[r²SCAN ΔSCF on r²SCAN+rVV10 geometries] adsorbate-free Mo (110) facet, surface Mo atom (bonded to 10 Mo, and to 2 C of the adsorbate; 0.1 Å above the adsorbate-free surface's top heavy atom; one of 2 alike) beside intact adsorbed benzene, 0.89 nm⁻² coverage (remark: its lab check passed, but had no case like this): core-level Mo 3d5/2 binding energy (from the Fermi level, calibrated to one measured line) = 227.77 eV, core-level Mo 3d5/2 binding-energy shift (relative to the substrate's own line) = -0.13 eV, initial-state part of the Mo 3d5/2 shift (relative to the substrate's own line) = -0.03 eV, final-state (screening) part of the Mo 3d5/2 shift (relative to the substrate's own line) = -0.10 eV